Calculated properties

crystal & space group & method & calculated bandgap [eV] \\
\hline
Sc$_{4}$Ag$_{2}$TlAl & R-3m, rhombohedral & HSE12s & 0.00 \\
Al2In4SbPAs4 & Cm & r2SCAN+rVV10 & 0.72 \\